Compound, System, Functional, Remark, Energy relative to AbCaB CbAcB stacking [meV per unit cell], Spacing of the atomic planes bounding the van der Waals gap [Å]
an antiparallel bilayer of Bi2Te3 midway between AbCaB CbAcB and AbCaB AcBaC stacking, "sites lettered from the bottom, anions in capitals", rev-vdW-DF2, not checked against measurements; sensitive to the choice of valence shells, 35.89, 3.078